When Cd4Te3S [P-43m] is calculated with RPBE+D3, the cell volume per atom is 33 A^3/atom.